At the PBEsol level, monoclinic Y5S6 in C2/m shows a density of states within about 0.4 eV of the Fermi level of 0.345 states/eV per atom.
At the PBEsol level, the rhombohedral Ca2AsI(11-20) surface in R-3m (d_slab = 10.8 Å) shows a surface energy of 0.74 J/m².